With r2SCAN+rVV10, we obtain for the ligand transfer F* + SnCl2 → Cl* + SnFCl, which hands Cl to a top Si atom (originally bonded to 3 O and 1 F) on α-cristobalite SiO2(101) with an F coverage of 4.9 nm⁻² (1.63 nm² cell) a r(Cl-Si) at the TS, bond formed of 2.12 Å, a r(Sn-F) at the TS, bond formed of 2.04 Å, a tin-chlorine distance in the transition-state geometry, for the bond that breaks of 2.80 Å, a fluorine-silicon distance in the transition-state geometry, for the bond that breaks of 2.23 Å and a lower bound on the imaginary frequency of the first-order saddle point of 102 1/cm.